| Formula | Space group | Method | Remark | Mixing enthalpy with respect to P63/mmc KCuSe and P63/mmc KCuS [meV atom⁻¹] |
|---|---|---|---|---|
| K4Cu4Se3S | Imm2 | r²SCAN0 | doubtful: it includes the strain energy of another functional's geometry | 3.933 |